[rev-vdW-DF2] Cp adsorbed on Mo(110) precovered with 11.4 O per nm², 1.75 nm² cell (remark: the layer has a lower arrangement that the search missed): minimum bond length from adsorbed-species carbon to surface molybdenum = 2.35 angstrom, d(C–C) in the adsorbate = 1.43 angstrom
[vdW-DF2] butanal adsorbed on bare β-Mo2N(001), coverage 0.69 per nm², intact (remark: the surface is metastable, as it has a lower form): min. d(C–Mo), adsorbate C to surface Mo = 2.29 angstrom
[rev-vdW-DF2] CH₃CHCH adsorbed on the (110) facet of Mo₅Si₃ with Si as the terminating layer: minimum bond length from adsorbed-species carbon to surface molybdenum = 2.12 angstrom, carbon–hydrogen bond length in the adsorbate = 1.10 angstrom, maximum C-C bond length within the adsorbate = 1.50 angstrom